Calculated properties

HSE06+D3(BJ) run on SiF2O3S2 (space group P3121) finished: calculated band gap = 3.59 eV
WC run on Ba2BiVN4 (space group P4mm, tetragonal) finished: calculated band gap = 0.00 eV
r²SCAN-L run on Co5Al6 (space group Immm, orthorhombic) finished: calculated band gap = 0.00 eV
SG4 run on V2Cu (space group Fmmm, orthorhombic), +2.4% (001) biaxial strain finished: calculated band gap = 0.00 eV
HISS run on Mg2C3 (dimagnesium tricarbide) (space group C2/m, monoclinic) finished: calculated band gap = 2.65 eV
OFR2 run on WV2C (space group Cmcm, orthorhombic), ε_[100] = +1%, uniaxial finished: calculated band gap = 0.00 eV
HSE06 run on HfTaNbWSi2 (space group Cm) finished: calculated band gap = 0.00 eV
LDA run on Nb4Al (space group Fmmm, orthorhombic), +1.5% strain along [001], no Poisson relaxation finished: calculated band gap = 0.00 eV
TASK run on Nb2PtAl3 (space group R-3m, rhombohedral) finished: calculated band gap = 0.00 eV
MN15-L run on In5H9 (space group I4mm, tetragonal) finished: calculated band gap = 0.00 eV
HSE06 run on YbNiIn2 (space group Cmcm, orthorhombic), ε_[010] = -2%, uniaxial finished: calculated band gap = 0.00 eV
vdW-DF-cx run on Ba2Ga3Al4Ge (space group P-4m2, tetragonal), +4.5% (001) biaxial strain finished: calculated band gap = 0.00 eV